[rev-vdW-DF2] HCOOH* → CHOH* + O* on Mo(110) with 6.2 × 10¹⁴ O atoms/cm² present beforehand, supercell area of 1.12 nm² (remark: this method missed its lab check on clean surfaces' barriers; the barrier may be too high, as the path starts above the reactants' lowest state): reverse activation barrier from the separately adsorbed products = 1.43 eV, change in transition-state energy from the clean surface, with both energies relative to the gas = 0.46 eV